Relaxed structures from a DFT study of the gas-phase ligand exchange NiCp(NO) + AlCl3 → NiCl(NO) + AlCpCl2

They can include metastable forms and fragments. Learned potentials proposed many of the starting structures.

A free molecule (5 C, 5 H, 1 N, 1 Ni and 1 O atoms, singlet), relaxed in ωB97X-D3(BJ):
13
pbc="F F F"
Ni 0.09 -0.846 0.538
C 1.139 0.755 -0.414
H 2.224 0.858 -0.42
C 0.357 0.058 -1.381
H 0.74 -0.468 -2.255
C -1.011 0.157 -0.995
H -1.859 -0.278 -1.524
C -1.076 0.915 0.21
H -1.981 1.161 0.765
C 0.253 1.285 0.57
H 0.542 1.864 1.447
N 0.238 -2.241 1.422
O 0.344 -3.22 2.038

A free molecule (1 Cl, 1 N, 1 Ni and 1 O atoms, singlet), relaxed in ωB97X-D3(BJ):
4
pbc="F F F"
Ni 0.515 0.218 -0.212
Cl 2.303 0.972 -0.94
N -0.913 -0.386 0.372
O -1.904 -0.805 0.779

The reactants' complex (1 Al, 5 C, 3 Cl, 5 H, 1 N, 1 Ni and 1 O atoms, singlet), relaxed in ωB97X-D3(BJ):
17
pbc="F F F"
Ni -0.042 -0.13 -0.134
C 1.155 1.651 -0.122
H 2.244 1.645 -0.128
C 0.306 1.703 -1.243
H 0.619 1.736 -2.286
C -1.062 1.673 -0.783
H -1.942 1.681 -1.425
C -1.059 1.601 0.623
H -1.929 1.551 1.276
C 0.315 1.508 1.035
H 0.663 1.398 2.063
N 0.359 -1.527 0.976
O 0.736 -1.513 2.113
Al 0.012 -3.081 -0.175
Cl -1.627 -4.147 0.562
Cl -0.554 -1.679 -1.768
Cl 1.806 -4.07 -0.584

An intermediate (1 Al, 5 C, 3 Cl, 5 H, 1 N, 1 Ni and 1 O atoms, singlet), relaxed in ωB97X-D3(BJ):
17
pbc="F F F"
Ni -1.281 1.25 -0.308
C 0.911 -1.188 -1.287
H 0.821 -1.792 -2.191
C 0.853 0.249 -1.241
H 0.819 0.908 -2.111
C 0.944 0.658 0.088
H 1.121 1.675 0.446
C 1.02 -0.546 0.933
H 1.628 -0.543 1.848
C 1.067 -1.664 -0.006
H 1.141 -2.714 0.287
N -1.67 2.536 -1.344
O -1.732 3.455 -2.04
Al -0.859 -0.679 1.654
Cl -2.207 -0.916 -0.055
Cl -1.139 -2.072 3.193
Cl -1.437 1.384 2.133
